Simulation summary

Task: estimate the r2SCAN result for YBi3Ti3O12 (Pc).
Answer: electrons per atom (filled shells, Ti 3d) 2.0, band centre from the valence band top (filled shells, Ti 3d) -3.09 eV, electrons per atom (filled shells, O 2p) 4.9 and band centre from the valence band top (filled shells, O 2p) -2.36 eV